We ran r²SCAN on r²SCAN+rVV10 geometries on the reaction Mg-O + NH3 → Mg-NH2 + H-O of one molecule with one Mg-O bond in MgSiO₃ (amorphous) (reacting bond 1.88 Å, picked for a low product, attacked Mg CN(O) = 4, leaving O CN = 1 Si + 2 Mg, angles to the bond 118°/119°) (remark: barely checked against measurements; a learned potential made the glass; other bonds change too; probably about 0.2 eV too low, to judge by coupled cluster on molecules; the search is unsure in glasses with a metal; the attacked bond doesn't fully break) and found that its relative TS energy ΔE_TS (w.r.t. the gas-phase reactant and guest-free glass) is 1.29 eV and its barrier height from the molecule's lowest-energy configuration adjacent to the bond is 2.23 eV.

When the reaction Al-O + H2 → Al-H + H-O of one molecule with one Al-O bond in LaAlO₃ (amorphous) (for cleavage of an individual 1.76 Å Al–O bond chosen for a low-lying transition state, target Al bearing 4 O, departing O shared by 1 Al and 3 La at 84°, 123° and 131° to that bond) is calculated with rev-vdW-DF2 on r²SCAN+rVV10 geometries (remark: barely checked against measurements; a learned potential made the glass; other bonds change too; probably about 0.2 eV too low, to judge by coupled cluster on molecules; the search is unsure in glasses with a metal; the attacked bond doesn't fully break; a higher saddle may lie on the way), the relative TS energy ΔE_TS (w.r.t. the gas-phase reactant and guest-free glass) is 1.16 eV.

We ran PBE0-D3(BJ) on r²SCAN+rVV10 geometries on the reaction La-O + NH3 → La-NH2 + H-O of one molecule with one La-O bond in amorphous La2Hf2O7 (lowest found in a search over such bonds) (remark: barely checked against measurements; a learned potential made the glass; probably about 0.2 eV too low, to judge by coupled cluster on molecules; the search is unsure in glasses with a metal; the energy may include a settling of the glass) and found that its relative TS energy ΔE_TS (w.r.t. the gas-phase reactant and guest-free glass) is 0.00 eV.

When the reaction Nb-O + H2S → Nb-SH + H-O of one molecule with one Nb-O bond in amorphous Nb2O5 (mean over 2 typical bonds) is calculated with rev-vdW-DF2 on r²SCAN+rVV10 geometries (remark: barely checked against measurements; a learned potential made the glass; probably about 0.2 eV too low, to judge by coupled cluster on molecules; the search is unsure in glasses with a metal; many such bonds gave no path; the molecule may have easier ways to react; at some sites the attacked bond doesn't fully break), the relative TS energy ΔE_TS (w.r.t. the gas-phase reactant and guest-free glass) is 0.91 eV.

We ran PBE0-D3(BJ) on r²SCAN+rVV10 geometries on the reaction Ti-O + CH3OH → Ti-OCH3 + H-O of one molecule with one Ti-O bond in amorphous TiO2 (at one 2.08 Å bond picked for a low transition state, with the attacked Ti bonded to 5 O, and the leaving O to 2 Ti at an angle of 143° to the bond) (remark: barely checked against measurements; a learned potential made the glass; other bonds change too; probably about 0.2 eV too low, to judge by coupled cluster on molecules; the search is unsure in glasses with a metal; the attacked bond doesn't fully break) and found that its relative TS energy ΔE_TS (w.r.t. the gas-phase reactant and guest-free glass) is 0.11 eV and its barrier height from the molecule's lowest-energy configuration adjacent to the bond is 0.22 eV.

We ran RPBE//r²SCAN+rVV10 on the ligand transfer F* + Ga(CH3)3 → CH3* + GaF(CH3)2, which hands CH3 to a top Sn atom (originally bonded to 6 F) on (001) surface of SnF₄ (surface unit cell of 1.65 nm²) (remark: r2SCAN+rVV10 missed its lab check on barriers) and found that its transition-state energy relative to the separated reactants is 1.15 eV and its barrier for the reverse step, starting from the adsorbed products is 2.49 eV.

When the reaction Ga-O + NH3 → Ga-NH2 + H-O of one molecule with one Ga-O bond in amorphous InGaZnO4 (mean over 3 typical bonds) is calculated with r²SCAN on r²SCAN+rVV10 geometries (remark: barely checked against measurements; a learned potential made the glass; probably about 0.2 eV too low, to judge by coupled cluster on molecules; the search is unsure in glasses with a metal; at some sites the attacked bond doesn't fully break; at some sites it includes a lasting rearrangement of the glass), the relative TS energy ΔE_TS (w.r.t. the gas-phase reactant and guest-free glass) is 2.54 eV.

We ran RPBE//r²SCAN+rVV10 on the ligand transfer Cl* + Hdmae → dmae* + HCl (dmae = 2-dimethylaminoethoxide), which hands dmae to a top Cu atom (originally bonded to 3 Cl) on (110) surface of CuCl (surface unit cell of 1.60 nm²) (remark: r2SCAN+rVV10 missed its lab check on barriers; a bond has opened before the start, over an unknown barrier; a lower path may exist; the saddle may be that of another motion; the whole slab distorted, so it may not be the real surface) and found that its transition-state energy relative to the separated reactants is 2.09 eV and its barrier for the reverse step, starting from the adsorbed products is 0.18 eV.